Q: What does rev-vdW-DF2//r²SCAN+rVV10 give for the reaction MoCl5 → MoCl4* + Cl* at a full inhibitor layer of butanethiol (bound by BuSH → C4H9S* + ½ H2; 5.0 per nm²), less one molecule per cell, on Mo(110), with half a layer of O in threefold hollows (2×1) (1.82 nm² cell) (remark: not checked against measurements; an unconfirmed saddle; the adsorbed precursor is ionized, so this holds only at about one per cell; the reference layer relaxed to a lower form)?
A: The activation energy E<sub>a</sub> referenced to the adsorbed state is 0.29 eV.

Task: estimate the ωB97M-V//r²SCAN+rVV10 result for the reaction Ru(acac)2(CO)2 → RuC12H14O6* (in which its C bonds to the surface's O; Ru(acac)2(CO)2 = bis(acetylacetonato)dicarbonylruthenium) on amorphous TiO2 with 4.1 OH per nm² (1.46 nm² cell) (remark: r2SCAN+rVV10 missed its lab check on barriers; one patch of a glass that a learned potential made).
Answer: ΔE‡ relative to the separated reactants -0.02 eV

Task: estimate the r²SCAN+rVV10 result for the reaction [C5H7O2]* + Mo(cht)(CO)3 → [C5H7O2]Mo(cht)(CO)2* + CO (Mo(cht)(CO)3 = tricarbonyl(cycloheptatriene)molybdenum) at a full inhibitor layer of acetylacetone (enol) (bound by Hacac → C5H7O2* + ½ H2; 3.4 per nm²), less one molecule per cell, on bare TiN(100) (1.78 nm² cell) (remark: not checked against measurements; a spectator ligand has slipped on or left its metal).
Answer: ΔE‡ relative to the separated reactants 1.07 eV, activation energy E<sub>a</sub> referenced to the adsorbed state 1.90 eV, final-state energy with products adsorbed, relative to reactants at infinite separation 0.47 eV and ΔE<sub>rxn</sub> (separated reactants → separated products) 1.31 eV

Q: What does transition-state theory on rev-vdW-DF2//r²SCAN+rVV10 give for bis(ethylcyclopentadienyl)ruthenium adsorbed on a full inhibitor layer of octylphosphonic acid (bound by OctPO3H2 → PC8H18O3* + ½ H2; 5.7 per nm²), less one molecule per cell, on bare Ru(0001) (1.57 nm² cell, gas at 10 Pa) (remark: not checked against measurements; the reference layer relaxed to a lower form; with estimated vibrations)?
A: The log10(θ) at adsorption-desorption equilibrium for the intact molecule, 250 °C, reactions ignored is -9.3.

Q: What does r²SCAN+rVV10 give for the reaction MoOCl4 → MoOCl4(Cl)* (in which the surface's Si-Cl bond parts, with what it took from the surface in brackets) on (101) face of α-cristobalite (SiO<sub>2</sub>) bearing 4.9 chlorine atoms per square nanometer (1.63 nm² supercell) (remark: this method missed its lab check on barriers)?
A: The activation energy E<sub>a</sub> referenced to the adsorbed state is 1.41 eV and the ΔE‡ relative to the separated reactants is 0.92 eV.

Task: estimate the transition-state theory on rev-vdW-DF2//r²SCAN+rVV10 result for the reaction [C6H5N]H* + CoCp(CO)2 → [C6H5N]Co(CO)2* + CpH (CoCp(CO)2 = dicarbonyl(cyclopentadienyl)cobalt) at a full inhibitor layer of aniline (bound by aniline → C6H6N* + ½ H2; 2.0 per nm²), less one molecule per cell, on bare Co(0001) (1.47 nm² cell, gas at 10 Pa) (remark: not checked against measurements; other bonds change too; with estimated vibrations).
Answer: log10 of the surface reaction rate constant relative to the adsorbed state, k in s⁻¹, T = 250 °C 0.8

Q: What does transition-state theory on rev-vdW-DF2//r²SCAN+rVV10 give for the reaction Hf(NEtMe)4 → HfC12H32N4(H)* (in which the surface's O-H bond parts, with what it took from the surface in brackets; Hf(NEtMe)4 = tetrakis(ethylmethylamido)hafnium) at a full inhibitor layer of aniline (bound by aniline + OH* → C6H6N* + H2O; 4.2 per nm²) on a-HfO<sub>2</sub> with a surface OH coverage of 6.7 per nm² (1.19 nm² periodic slab, gas held at 10 Pa) (remark: not checked against measurements; a product has no bond to the surface, and might desorb; a surface atom is drawn up, over an unknown barrier; an unconfirmed saddle; crowded by its periodic images; one patch of a glass that a learned potential made; the product can fall back, so it assumes a further step that takes 1 s; with estimated vibrations)?
A: The log₁₀ of the net reaction rate per surface site (s⁻¹) at 150 °C, side reactions ignored is -30.2, the log₁₀ of the net reaction rate per surface site (s⁻¹) at 250 °C, side reactions ignored is -28.0 and the log₁₀ of the net reaction rate per surface site (s⁻¹) at 350 °C, side reactions ignored is -26.4.

Task: estimate the transition-state theory on rev-vdW-DF2//r²SCAN+rVV10 result for the reaction Mo(NMe2)4 → C8H23MoN4* + H* (by C-H scission; Mo(NMe2)4 = tetrakis(dimethylamido)molybdenum) at a full inhibitor layer of butanethiol (bound by BuSH → C4H9S* + ½ H2; 6.1 per nm²) on bare W(110) slab (1.48 nm² periodic slab, gas held at 10 Pa) (remark: not checked against measurements; from a constrained structure, not a true saddle; the final products' energy is unknown; with estimated vibrations).
Answer: log₁₀ of the net reaction rate per surface site (s⁻¹) at 150 °C, side reactions ignored -94.2, log₁₀ of the net reaction rate per surface site (s⁻¹) at 250 °C, side reactions ignored -77.4 and log₁₀ of the net reaction rate per surface site (s⁻¹) at 350 °C, side reactions ignored -65.9

Q: What does r²SCAN+rVV10 give for the reaction [C6H6N]* + MoCl5 → Cl* + [C6H6N]MoCl4* at a full inhibitor layer of aniline (bound by aniline → C6H6N* + ½ H2; 3.9 per nm²) on bare Cu(100) slab (1.01 nm² supercell) (remark: not checked against measurements; the top may be a constrained point on the way into the layer)?
A: The ΔE‡ relative to the separated reactants is -0.05 eV.

Q: What does transition-state theory on r²SCAN+rVV10 give for pentakis(dimethylamido)tantalum adsorbed on a full inhibitor layer of bis(dimethylamino)dimethylsilane (bound by SiMe2(NMe2)2 → SiC4H12N* + C2H6N*; 1.3 per nm²) on clean c-TaN(100), distorted (1.54 nm² periodic slab, gas held at 10 Pa) (remark: not checked against measurements; its electronic state is in doubt; the ideal slab's distortion is peculiar to this cell; with estimated vibrations)?
A: The log10(θ) at adsorption-desorption equilibrium for the intact molecule, 250 °C, reactions ignored is -8.1.

Task: estimate the rev-vdW-DF2//r²SCAN+rVV10 result for the reaction O-H* + Hf(MeCp)2Me(OMe) → O-Hf(MeCp)2(OMe)* + CH4 (Hf(MeCp)2Me(OMe) = methoxo(methyl)bis(methylcyclopentadienyl)hafnium) on Si(100)(2×1) saturated with one OH/H pair per dimer (all OH on one side of the row) (1.18 nm² supercell) (remark: not checked against measurements).
Answer: final-state energy with products adsorbed, relative to reactants at infinite separation -2.66 eV, ΔE<sub>rxn</sub> (separated reactants → separated products) -2.50 eV and desorption energy of the gaseous by-product 0.16 eV

Task: estimate the r²SCAN+rVV10 result for the reaction O-H* + MoO2(acac)2 → O-MoO2(acac)* + Hacac (MoO2(acac)2 = bis(acetylacetonato)dioxomolybdenum) at a full inhibitor layer of bis(dimethylamino)dimethylsilane (bound by SiMe2(NMe2)2 + H* → SiC4H12N* + C2H7N; 1.8 per nm²), less one molecule per cell, on a-Al<sub>2</sub>O<sub>3</sub> with a surface OH coverage of 7.2 per nm² (1.11 nm² supercell) (remark: not checked against measurements; one patch of a glass that a learned potential made; the slab has a lower form).
Answer: final-state energy with products adsorbed, relative to reactants at infinite separation -1.69 eV and ΔE<sub>rxn</sub> (separated reactants → separated products) -0.78 eV